Computed values

At the DFT (PBEsol) level, Ag$_2$ZnCl$_4$ (space group I-42m) shows a density of 3.782 g cm⁻³, a ⟨d$_{NN}$⟩ of 2.345 Å, a cell parameter a of 5.968 Å, a cell length c of 10.43 Å and a ⟨d⟩ from the Ag site to its 4 NNs of 2.545 Å.

According to optB86b-vdW, Ba$_2$SrCaAg (space group P4/mmm) (remark: doubtful: it includes the strain energy of another functional's geometry) has a formation energy per atom of -0.05 eV per atom.